First-principles data

Crystal; Symmetry; Case; Method; Result
orthorhombic Na3PuO4; Fmmm; Ce at the Pu position (CePu), sublattice concentration 1/4; r²SCAN; "net spin magnetic moment per cell 8 μ_B; maximum site-projected spin moment 3.163 μ_B"
tetragonal Na3AuO2 (100); P42/mnm; slab thickness = 9.7 Å; PBEsol; EA 2.03 eV